DFT results

When the reaction O-H* + HfCp(OMe)3 → O-Hf(C5H5)(OMe)2* + MeOH (HfCp(OMe)3 = (cyclopentadienyl)trimethoxohafnium) at a full inhibitor layer of (dimethylamino)trimethylsilane (bound by SiMe3(NMe2) + H* → SiC3H9* + C2H7N; 2.8 per nm²), less one molecule per cell, on amorphous SiO₂ film surface with an areal OH density of 4.1/nm² (1.45 nm² of surface per supercell) is calculated with rev-vdW-DF2//r2SCAN+rVV10 (remark: not checked against measurements; one patch of a glass that a learned potential made; the slab has a lower form), the ΔE‡ relative to the separated reactants is -0.42 eV, the barrier height measured from the adsorbed state is 0.18 eV, the inhibitor-induced shift in transition-state energy (inhibited minus uninhibited surface, each at its best site) is 0.58 eV, the reaction energy to the adsorbed products, relative to the separated reactants is -0.93 eV and the overall energy change of reaction from isolated reactants to isolated products is -0.40 eV.
We ran rev-vdW-DF2//r2SCAN+rVV10 on the reaction Ta(NMe2)5 → Ta(NMe2)4* + NMe2* (Ta(NMe2)5 = pentakis(dimethylamido)tantalum) at a full inhibitor layer of aniline (bound by aniline → C6H6N* + ½ H2; 2.0 per nm²), less one molecule per cell, on bare tungsten(110) (1.48 nm² of surface per supercell) (remark: not checked against measurements; a lower path may exist) and found that its ΔE‡ relative to the separated reactants is -0.15 eV, its barrier height measured from the adsorbed state is 0.87 eV and its inhibitor-induced shift in transition-state energy (inhibited minus uninhibited surface, each at its best site) is 1.88 eV.
When the reaction [C2H3O2]* + HfCp(OMe)3 → OMe* + [C2H3O2]Hf(C5H5)(OMe)2 (HfCp(OMe)3 = (cyclopentadienyl)trimethoxohafnium) at a full inhibitor layer of acetic acid (bound by AcOH + NH2* → C2H3O2* + NH3; 4.3 per nm²), less one molecule per cell, on a-Si₃N₄ surface bearing 4.3 NH₂ groups and 4.3 NH groups per nm² (1.16 nm² of surface per supercell) is calculated with optB88-vdW//r2SCAN+rVV10 (remark: not checked against measurements; its edge-sharing tetrahedra may be unusually reactive; one patch of a glass that a learned potential made; the slab has a lower form), the ΔE‡ relative to the separated reactants is 0.50 eV, the barrier height measured from the adsorbed state is 1.73 eV, the reaction energy to the adsorbed products, relative to the separated reactants is -1.20 eV and the overall energy change of reaction from isolated reactants to isolated products is -0.23 eV.
We ran rev-vdW-DF2//r2SCAN+rVV10 on the reaction O-[C3H9Si]* + Hf(NMe2)4 → O-Hf(NMe2)3* + [C3H9Si]NMe2 (Hf(NMe2)4 = tetrakis(dimethylamido)hafnium) at a full inhibitor layer of methoxytrimethylsilane (bound by SiMe3(OMe) + H* → SiC3H9* + CH4O; 2.5 per nm²), less one molecule per cell, on amorphous HfO2 with 6.7 OH per nm² (1.19 nm² cell) (remark: not checked against measurements; one patch of a glass that a learned potential made) and found that its ΔE‡ relative to the separated reactants is 0.56 eV, its barrier height measured from the adsorbed state is 1.39 eV, its reaction energy to the adsorbed products, relative to the separated reactants is -0.64 eV and its overall energy change of reaction from isolated reactants to isolated products is -0.56 eV.
We ran optB88-vdW//r2SCAN+rVV10 on the reaction Ta(NMe2)5 → Ta(NMe2)4* + NMe2* (Ta(NMe2)5 = pentakis(dimethylamido)tantalum) at a full inhibitor layer of acetic acid (bound by AcOH → C2H3O2* + ½ H2; 7.6 per nm²) on bare Ru(0001) (1.57 nm² cell) (remark: not checked against measurements; a surface atom is drawn up, over an unknown barrier; its electronic state is in doubt; the top may be a constrained point on the way into the layer) and found that its ΔE‡ relative to the separated reactants is 4.88 eV and its inhibitor-induced shift in transition-state energy (inhibited minus uninhibited surface, each at its best site) is 6.43 eV.
We ran r2SCAN+rVV10 on the reaction O-H* + Mo(MeCp)(CO)2(NO) → O-Mo(CO)2(NO)* + MeCpH (Mo(MeCp)(CO)2(NO) = dicarbonyl(methylcyclopentadienyl)(nitrosyl)molybdenum) at a full inhibitor layer of (dimethylamino)trimethylsilane (bound by SiMe3(NMe2) + H* → SiC3H9* + C2H7N; 2.7 per nm²) on amorphous Al₂O₃ film surface with an areal OH density of 7.2/nm² (1.11 nm² of surface per supercell) (remark: not checked against measurements; from a constrained structure, not a true saddle; one patch of a glass that a learned potential made; the slab has a lower form) and found that its ΔE‡ relative to the separated reactants is 1.77 eV, its barrier height measured from the adsorbed state is 2.53 eV and its inhibitor-induced shift in transition-state energy (inhibited minus uninhibited surface, each at its best site) is 1.59 eV.
We ran r2SCAN+rVV10 on the reaction Hf(NMe2)4 → C8H23HfN4* + H* (by C-H scission; Hf(NMe2)4 = tetrakis(dimethylamido)hafnium) at a full inhibitor layer of trimethoxy(propyl)silane (bound by Si(nPr)(OMe)3 → SiC5H13O2* + CH2O* + ½ H2; 2.0 per nm²) on bare Mo(110) (1.54 nm² cell) (remark: not checked against measurements; the inhibitors move aside, over an unknown barrier) and found that its ΔE‡ relative to the separated reactants is 0.32 eV, its barrier height measured from the adsorbed state is 1.10 eV, its inhibitor-induced shift in transition-state energy (inhibited minus uninhibited surface, each at its best site) is 3.56 eV and its reaction energy to the adsorbed products, relative to the separated reactants is -0.82 eV.